1. Tl2CdSnSe4 (I-42m): r2SCAN+rVV10 shortest Sn–Se distance 2.55 Å, shortest Cd–Se distance 2.69 Å, shortest Tl–Se distance 3.38 Å
2. La2NiCu3Ga4 (P-4m2): DFT (r2SCAN) shortest Cu–Ga distance 2.44 Å, shortest Ni–Ga distance 2.44 Å, shortest La–Ni distance 3.24 Å
3. Ba8Y4CuW3O24 (I4/mmm): DFT (r2SCAN) shortest W–O distance 1.90 Å, shortest Cu–O distance 2.03 Å, shortest Y–O distance 2.10 Å, shortest Ba–O distance 2.76 Å
4. NbAu3 (P4/mmm): DFT (r2SCAN) shortest Nb–Au distance 2.88 Å, nearest-neighbour Au–Au distance 2.91 Å